1. scheelite-type PbWO4 (I41/a): WC (remark: doubtful: it includes the strain energy of another functional's geometry) energy of formation -1.91 eV/atom; vs observed: formation enthalpy = -1122 kJ/mol (298 K)
2. BiSb3SeTe5, two-dimensional (2D) nanosheet: PBE ionization energy 4.98 eV
3. TiTaW2Mo4 (R-3m), substitutional hafnium impurity at the titanium site (Hf_Ti), 1 in 4: r2SCAN (remark: doubtful: it includes the strain energy of another functional's geometry) substitution energy 0.39 eV
4. Sn2SiGe3 (P3m1), neutral tin vacancy (V_Sn) (site 2 of 4), 36-atom cell: PBEsol mean outward shift of the defect site's first shell of neighbours -0.806 Å, largest shift of a host atom 2.746 Å